PBEsol gives 7 atomic planes of Ti-terminated cubic (rock-salt) TiN(111) sandwiched between two fcc Rh(111) electrodes (bottom-to-top order, 9:7:9 commensurate interface supercell (surface cells per layer), max. strain 1.2%, layer-to-layer twist of close-packed rows 19°, then 19°, top electrode twinned with respect to the bottom one) (remark: the same calculation in r2SCAN missed its lab check; an idealized interface) a work of adhesion Wad of the interface between TiN and the top Rh layer of 5.61 J/m2.
r2SCAN gives the fcc Cu(111) / L12 Al3Zr(111) junction (listed from the bottom up, matched at 16:3 surface cells, strained by up to 0.5%, each crystal's close-packed rows turned from the last one's by 30°) (remark: this method missed its lab check; an idealized interface) a Wa for Al3Zr over Cu of 2.46 J/m2.
r2SCAN gives the fcc Cu(111) / B20 PdAl(001) junction (listed from the bottom up, matched at 17:4 surface cells, strained by up to 1.7%, each crystal's close-packed rows turned from the last one's by 5°) (remark: this method missed its lab check; an idealized interface) a Wa for PdAl over Cu of 2.30 J/m2.
PBEsol gives the fcc Cu(001) / bcc Mo(001) junction (stack given from the bottom upwards, 8:5 matched surface cells, coherency strain up to 0.8%, azimuthal misorientation 18° between successive crystals' close-packed rows) (remark: the same calculation in r2SCAN missed its lab check; an idealized interface) a work of adhesion between bottom Cu and top Mo of 3.61 J/m2.
r2SCAN predicts that the fcc Cu(111) / 3 atomic planes of hcp Ti(0001) / 7 atomic planes of N-terminated rock-salt TiN(111) / fcc Cu(111) junction (listed from the bottom up, matched at 13:9:9:13 surface cells, strained by up to 2.1%, each crystal's close-packed rows turned from the last one's by 14° then 0° then 14°, the two leads aligned) (remark: this method missed its lab check; an idealized interface) has a work of adhesion (between the lower Cu and the Ti) of 3.29 J/m², a work of adhesion (between the Ti and the TiN) of 7.63 J/m² and a work of adhesion Wad of the interface between TiN and the top Cu layer of 1.85 J/m2.
RPBE predicts that the hcp Ru(0001) / Si-terminated fluorite CoSi2(111) junction (stack given from the bottom upwards, 13:7 matched surface cells, coherency strain up to 1%, azimuthal misorientation 5° between successive crystals' close-packed rows) (remark: the same calculation in r2SCAN missed its lab check; an idealized interface) has a Wa for CoSi2 over Ru of 3.24 J/m2.
RPBE gives the CsCl-type NiAl(110) / 4 atomic planes of bcc Ta(110) / CsCl-type NiAl(110) junction (listed from the bottom up, matched at 4:6:4 surface cells, each crystal's close-packed rows turned from the last one's by 16° then 16°) (remark: the same calculation in r2SCAN missed its lab check; an idealized interface) a Wad of the Ta/upper NiAl interface of 3.24 J/m2.
r2SCAN+rVV10 gives the coincidence interface of RuAl(110) with Ti(0001) (CSL-type match of 10:18 surface cells, in-plane rotation 5.3°, Ti strain -2.2% and -4.2%) (remark: the same calculation in r2SCAN missed its lab check; an idealized interface; the partner is strained, as a thick film wouldn't be) a work of adhesion (W_adh) of 5.32 J/m2.